Formula & Space group & Functional & Result \\
\hline
MnPd2Sc & Fm-3m, cubic & r²SCAN & plasma frequency ω_p 6.66 eV; Fermi-surface rms average of v_F 7.27 ×10⁵ m/s; resistivity–mean free path product (ρλ) 8.23 ×10⁻¹⁶ Ω m²; current spin polarization -3 % \\
BiCLa4Sb & Cmcm, orthorhombic & r²SCAN+rVV10 & plasma frequency ω_p 2.22 eV; Fermi-surface rms average of v_F 3.26 ×10⁵ m/s; resistivity–mean free path product (ρλ) 34.6 ×10⁻¹⁶ Ω m²; lowest plasma frequency ω_p 1.52 eV; highest plasma frequency ω_p in any direction 2.51 eV; electrical resistivity times electron mean free path (ρ·λ) for transport along the best axis 27.6 ×10⁻¹⁶ Ω m² \\
CoGa4NiSc2 & Amm2, orthorhombic & r²SCAN & plasma frequency ω_p 3.98 eV; Fermi-surface rms average of v_F 3.97 ×10⁵ m/s; resistivity–mean free path product (ρλ) 13.0 ×10⁻¹⁶ Ω m²; lowest plasma frequency ω_p 3.34 eV; highest plasma frequency ω_p in any direction 4.61 eV; electrical resistivity times electron mean free path (ρ·λ) for transport along the best axis 10.2 ×10⁻¹⁶ Ω m² \\
Mg3Cu4Ge2 & P-62m & r²SCAN & plasma frequency ω_p 5.52 eV; Fermi-surface rms average of v_F 7.19 ×10⁵ m/s; resistivity–mean free path product (ρλ) 12.5 ×10⁻¹⁶ Ω m²; lowest plasma frequency ω_p 5.00 eV; highest plasma frequency ω_p in any direction 6.44 eV; electrical resistivity times electron mean free path (ρ·λ) for transport along the best axis 9.99 ×10⁻¹⁶ Ω m² \\
PtSc2Si & Amm2, orthorhombic & r²SCAN & plasma frequency ω_p 3.61 eV; Fermi-surface rms average of v_F 4.51 ×10⁵ m/s; resistivity–mean free path product (ρλ) 18.2 ×10⁻¹⁶ Ω m²; lowest plasma frequency ω_p 1.53 eV; highest plasma frequency ω_p in any direction 5.60 eV; electrical resistivity times electron mean free path (ρ·λ) for transport along the best axis 8.08 ×10⁻¹⁶ Ω m² \\
BaAuInSn2 & Imm2 & r²SCAN & plasma frequency ω_p 4.05 eV; Fermi-surface rms average of v_F 7.56 ×10⁵ m/s; resistivity–mean free path product (ρλ) 24.1 ×10⁻¹⁶ Ω m²; lowest plasma frequency ω_p 3.40 eV; highest plasma frequency ω_p in any direction 4.86 eV; electrical resistivity times electron mean free path (ρ·λ) for transport along the best axis 17.7 ×10⁻¹⁶ Ω m² \\
EuZn11 & I4_1/amd, tetragonal & r²SCAN & plasma frequency ω_p 3.67 eV; Fermi-surface rms average of v_F 6.48 ×10⁵ m/s; resistivity–mean free path product (ρλ) 25.2 ×10⁻¹⁶ Ω m²; lowest plasma frequency ω_p 3.33 eV; highest plasma frequency ω_p in any direction 3.82 eV; electrical resistivity times electron mean free path (ρ·λ) for transport along the best axis 23.4 ×10⁻¹⁶ Ω m² \\
CuGa8 & I4/mmm, tetragonal & r²SCAN & plasma frequency ω_p 9.29 eV; Fermi-surface rms average of v_F 13.5 ×10⁵ m/s; resistivity–mean free path product (ρλ) 8.03 ×10⁻¹⁶ Ω m²; lowest plasma frequency ω_p 9.17 eV; highest plasma frequency ω_p in any direction 9.53 eV; electrical resistivity times electron mean free path (ρ·λ) for transport along the best axis 7.65 ×10⁻¹⁶ Ω m² \\
Ga2InPd8 & C2/m, monoclinic & r²SCAN & plasma frequency ω_p 5.08 eV; Fermi-surface rms average of v_F 6.64 ×10⁵ m/s; resistivity–mean free path product (ρλ) 13.4 ×10⁻¹⁶ Ω m²; lowest plasma frequency ω_p 4.75 eV; highest plasma frequency ω_p in any direction 5.53 eV; electrical resistivity times electron mean free path (ρ·λ) for transport along the best axis 11.2 ×10⁻¹⁶ Ω m² \\
CaN4NiTa2 & Cmcm, orthorhombic & r²SCAN & plasma frequency ω_p 1.52 eV; Fermi-surface rms average of v_F 1.97 ×10⁵ m/s; resistivity–mean free path product (ρλ) 48.0 ×10⁻¹⁶ Ω m²; lowest plasma frequency ω_p 0.99 eV; highest plasma frequency ω_p in any direction 1.79 eV; electrical resistivity times electron mean free path (ρ·λ) for transport along the best axis 33.1 ×10⁻¹⁶ Ω m² \\
As2Cl6Hg & C2/c, monoclinic & r²SCAN+rVV10 & plasma frequency ω_p 2.33 eV; Fermi-surface rms average of v_F 4.81 ×10⁵ m/s; resistivity–mean free path product (ρλ) 68.8 ×10⁻¹⁶ Ω m²; lowest plasma frequency ω_p 0.15 eV; highest plasma frequency ω_p in any direction 4.04 eV; electrical resistivity times electron mean free path (ρ·λ) for transport along the best axis 23.2 ×10⁻¹⁶ Ω m² \\
Ag3InMg5 & P6_3/mcm, hexagonal & r²SCAN & plasma frequency ω_p 5.93 eV; Fermi-surface rms average of v_F 10.3 ×10⁵ m/s; resistivity–mean free path product (ρλ) 15.5 ×10⁻¹⁶ Ω m²; lowest plasma frequency ω_p 5.80 eV; highest plasma frequency ω_p in any direction 6.19 eV; electrical resistivity times electron mean free path (ρ·λ) for transport along the best axis 13.9 ×10⁻¹⁶ Ω m² \\